Calculated properties

trigonal Sn₄GeSiO₈ in P3m1 by DFT (PBEsol) (remark: doubtful) -> direction-averaged hole mass mh (harmonic mean) 0.876 m0
inverse spinel SnMg₂O₄ in Imma by DFT (PBE) (remark: doubtful) -> direction-averaged hole mass mh (harmonic mean) 2.117 m0
AlF3 in Pm-3m, -3% biaxial strain in the (001) plane by vdW-DF-cx (remark: doubtful) -> direction-averaged hole mass mh (harmonic mean) 2.610 m0
rhombohedral Zn₂Mg₃O₅ in R-3m, at 4 GPa by DFT (PBEsol) -> direction-averaged hole mass mh (harmonic mean) 1.157 m0
orthorhombic Li₂NaRbO₂ in Pmn2₁, -1.2% uniaxial strain along [001] by DFT (r2SCAN) -> direction-averaged hole mass mh (harmonic mean) 2.148 m0
GaAlP2 in R3m by DFT (LDA) -> direction-averaged hole mass mh (harmonic mean) 0.256 m0
monoclinic Al₆GaNAs₆ in Cm by rSCAN -> direction-averaged hole mass mh (harmonic mean) 0.259 m0
trigonal Ga₃InTeSe₃ in P3m1, -2.4% biaxial strain in the (0001) plane by PBEsol+D3(BJ) -> direction-averaged hole mass mh (harmonic mean) 0.407 m0